According to r2SCAN+rVV10, the reaction C5H14NSi* + H2O → SiMe3(NMe2) + OH* at a full inhibitor layer of (dimethylamino)trimethylsilane (bound by SiMe3(NMe2) → SiC5H14N* + ½ H2; 2.0 per nm²) on clean Mo(110) surface (1.54 nm² cell) has a q_Bader of the reacting C atom at the transition state of -1.26 e, a q_Bader of the reacting N atom at the transition state of -1.43 e, a q_Bader of the reacting O atom at the transition state of -1.21 e and a q_Bader of the reacting H atom at the transition state of 0.51 e.